First-principles data

According to AM05, TaNbFe (space group Imma) (remark: doubtful: it includes the strain energy of another functional's geometry) has a ΔE_f of 0.0 eV per atom.
At the HSE06 level, In5As4Sb (space group R3m) (at 1 GPa) shows a calculated energy band gap of 0.0 eV.
According to r²SCAN+D3(BJ), NaCdI3 (space group C2/m) has a shear modulus (VRH average) of 5.74 GPa, an E_VRH of 15.57 GPa, an isotropic Poisson ratio (VRH) of 0.356, a longitudinal wave speed c_L in a polycrystal of 2.322 km/s and an aggregate shear-wave velocity V_S of 1.099 km/s.
According to PET-OMat-S (machine-learned potential), Ta5Rh (space group No. 123) ((001)-plane biaxial strain: -1%) has an energy difference ΔE with respect to the unstrained lattice of 2.698 meV atom⁻¹ and a ⟨σ_∥⟩ (tension positive) of -2.469 GPa.